DFT (LDA) run on hexagonal YCo(CN)₆ (P6₃/mmc) finished: calculated smallest direct band-gap energy Eg,dir = 4.35 eV
DFT (r2SCAN) run on tetragonal TiZn₂Ga(211) slab (P4/mmm) finished: specific surface energy = 1.87 J m⁻²
DFT (r2SCAN) run on tetragonal Ba₂VSi₂O₈ (P4bm) finished: mass density = 4.48 g/cm³, formation energy ΔEcp relative to the most competing phases = -7 meV atom⁻¹, energy of cohesion = 6.28 eV per atom
DFT (r2SCAN) run on monoclinic CuAlOSe (P2₁/c) finished: B0 = 55 GPa
r2SCAN+rVV10 run on ScNbTe5 (P21/m) finished: mass density = 6.29 g/cm³, formation energy ΔEcp relative to the most competing phases = 38 meV atom⁻¹, energy of cohesion = 4.10 eV per atom, density of states at the Fermi energy = 0.20 per eV per atom
r2SCANh run on monoclinic Li₂Mn₃Si₃O₁₀ (C2/c) finished: largest atomic magnetic moment = 4.25 Bohr magnetons, μ0M = 0.00 T, ferromagnetic stabilization energy relative to the lowest competing magnetic order = -20 meV per magnetic atom
an optimally tuned hybrid (PBE-based, with a spin-orbit correction) run on rhombohedral AgAsO₃ (R-3) finished: min. direct gap minus Eg (optimally tuned hybrid DFT) = 0.00 eV
DFT (r2SCAN) run on monoclinic Tb₆PdSe₅(10-1) slab (C2/m) finished: specific surface energy = 0.71 J m⁻²
DFT (r2SCAN) run on tetragonal CuAlOS (P4/nmm) finished: shear modulus = 42 GPa, Young's modulus E = 113 GPa
DFT (r2SCAN) run on orthorhombic Fe₂Co₅Be (Pbam) finished: mass density = 8.03 g/cm³, formation energy ΔEcp relative to the most competing phases = 107 meV atom⁻¹, energy of cohesion = 4.64 eV per atom, density of states at the Fermi energy = 0.66 per eV per atom
hybrid DFT (HSE06) run on BaLa2O4 (Pnma) finished: calculated band-gap energy = 4.51 eV
DFT (r2SCAN) run on CeRh2Au (Fm-3m), (110) surface finished: workfunction = 3.89 eV